triclinic HgVCl3 [P-1] was studied in r²SCAN+U+rVV10, where its vanadium electric field gradient (Vzz) equals -6.02 ×10²¹ V/m², its (Vxx − Vyy)/Vzz at the V site equals 0.35, its absolute value of eQV_zz/h at the vanadium nucleus equals 7.57 MHz and its frequency of the uppermost V NQR line equals 1.60 MHz.
Within r²SCAN+rVV10, monoclinic La4SiPS2 [P2/m] is found to have a silicon electric field gradient (Vzz) of 0.23 ×10²¹ V/m², a (Vxx − Vyy)/Vzz at the Si site of 0.85, a phosphorus electric field gradient (Vzz) of 0.70 ×10²¹ V/m² and a (Vxx − Vyy)/Vzz at the P site of 0.44.
Within r2SCAN meta-GGA, hexagonal ScHfPt4Ga2 [P-6m2] is found to have a scandium electric field gradient (Vzz) of -2.41 ×10²¹ V/m², a (Vxx − Vyy)/Vzz at the Sc site of 0.00, an absolute value of eQV_zz/h at the scandium nucleus of 12.8 MHz, a frequency of the uppermost Sc NQR line of 2.74 MHz, a hafnium electric field gradient (Vzz) of -11.8 ×10²¹ V/m² and a (Vxx − Vyy)/Vzz at the Hf site of 0.00.
trigonal Rb2Sn2Ge2O7 [P-3m1] was studied in r2SCAN meta-GGA, where its rubidium electric field gradient (Vzz) equals 1.67 ×10²¹ V/m², its (Vxx − Vyy)/Vzz at the Rb site equals 0.00, its absolute value of eQV_zz/h at the rubidium nucleus equals 5.40 MHz, its frequency of the uppermost Rb NQR line equals 2.70 MHz, its tin electric field gradient (Vzz) equals -24.5 ×10²¹ V/m² and its (Vxx − Vyy)/Vzz at the Sn site equals 0.00.
Within r2SCAN meta-GGA, tetragonal Y2MgRu [P4/mmm] is found to have an yttrium electric field gradient (Vzz) of 1.22 ×10²¹ V/m², a (Vxx − Vyy)/Vzz at the Y site of 0.00, a magnesium electric field gradient (Vzz) of -0.17 ×10²¹ V/m², a (Vxx − Vyy)/Vzz at the Mg site of 0.00, an absolute value of eQV_zz/h at the magnesium nucleus of 0.820 MHz and a frequency of the uppermost Mg NQR line of 0.246 MHz.
triclinic (C6H4S4)(C6O2I4) [P-1] was studied in r²SCAN+rVV10, where its oxygen electric field gradient (Vzz) equals -15.7 ×10²¹ V/m², its (Vxx − Vyy)/Vzz at the O site equals 0.15, its absolute value of eQV_zz/h at the oxygen nucleus equals 9.71 MHz and its frequency of the uppermost O NQR line equals 2.90 MHz.
tetragonal Y4NS3 [I4/mmm] was studied in r2SCAN meta-GGA, where its nitrogen electric field gradient (Vzz) equals -3.56 ×10²¹ V/m², its (Vxx − Vyy)/Vzz at the N site equals 0.00, its absolute value of eQV_zz/h at the nitrogen nucleus equals 1.76 MHz and its frequency of the uppermost N NQR line equals 1.32 MHz.
tetragonal Mg2VPd9 [P4/mmm] was studied in r2SCAN meta-GGA, where its magnesium electric field gradient (Vzz) equals 0.15 ×10²¹ V/m², its (Vxx − Vyy)/Vzz at the Mg site equals 0.00, its absolute value of eQV_zz/h at the magnesium nucleus equals 0.736 MHz, its frequency of the uppermost Mg NQR line equals 0.221 MHz, its vanadium electric field gradient (Vzz) equals 0.70 ×10²¹ V/m² and its (Vxx − Vyy)/Vzz at the V site equals 0.00.
rhombohedral Rb3Sc3PaS8 [R-3m] was studied in r²SCAN+rVV10, where its rubidium electric field gradient (Vzz) equals -7.21 ×10²¹ V/m², its (Vxx − Vyy)/Vzz at the Rb site equals 0.62, its absolute value of eQV_zz/h at the rubidium nucleus equals 23.3 MHz, its frequency of the uppermost Rb NQR line equals 12.3 MHz, its scandium electric field gradient (Vzz) equals 0.54 ×10²¹ V/m² and its (Vxx − Vyy)/Vzz at the Sc site equals 0.66.
Within r2SCAN meta-GGA, tetragonal VWRhIr [I-4m2] is found to have a rhodium electric field gradient (Vzz) of 2.55 ×10²¹ V/m² and a (Vxx − Vyy)/Vzz at the Rh site of 0.00.
hexagonal Zr3Ti [P6_3/mmc] was studied in r2SCAN meta-GGA, where its zirconium electric field gradient (Vzz) equals 4.49 ×10²¹ V/m², its (Vxx − Vyy)/Vzz at the Zr site equals 0.35, its absolute value of eQV_zz/h at the zirconium nucleus equals 19.1 MHz, its frequency of the uppermost Zr NQR line equals 5.60 MHz, its titanium electric field gradient (Vzz) equals 1.72 ×10²¹ V/m² and its (Vxx − Vyy)/Vzz at the Ti site equals 0.00.
monoclinic BaAg2SnSe2S2 [C2] was studied in r²SCAN+rVV10, where its tin electric field gradient (Vzz) equals -1.35 ×10²¹ V/m², its (Vxx − Vyy)/Vzz at the Sn site equals 0.89, its selenium electric field gradient (Vzz) equals 26.2 ×10²¹ V/m², its (Vxx − Vyy)/Vzz at the Se site equals 0.74, its sulfur electric field gradient (Vzz) equals 11.3 ×10²¹ V/m² and its (Vxx − Vyy)/Vzz at the S site equals 0.79.